First-principles data

Formula; Space group; System; Functional; Remark; Result
FeAsS4; C2/m; -; rev-vdW-DF2; not the ground state; "average DOS within approximately ±0.2 eV of the Fermi level 0.455 states/eV per atom; spin polarization near E_F -92.33 %; maximum site-projected spin moment 1.017 μB"
TiMo2Se6; C2/m; with the lattice vectors of Zr2TiSe6; r2SCAN+rVV10; -; average DOS within approximately ±0.2 eV of the Fermi level 0.412 states/eV per atom